DFT results

| crystal | symmetry | system | functional | calculated band gap [eV] | observed |
|---|---|---|---|---|---|
| t-ZrO2 | - | - | HSE06@PBE | 6.1 | band gap = 5.8 eV (tetragonal) |
| CuPt-ordered Ga2PAs | R3m | (11-20) surface, 6.0 Å film | HSE06@PBE | 1.0 | bulk GaP0.5As0.5 (alloy, F-43m): band gap = 2.05 eV |
| BaWO4 | I41/amd | - | HSE06@PBE | 6.2 | - |
| Li2ZrMoO6 | R3 | - | PBE0@PBE | 5.2 | - |